SnTiCaSrO6 [I-4, no. 82] was studied in DFT-PBE (remark: doubtful: the cell and its end members may not have kept one structure), where its E_mix (ref. SrCaTi2O6 and SrCaSn2O6, both I-42m) equals 5.338 meV/atom.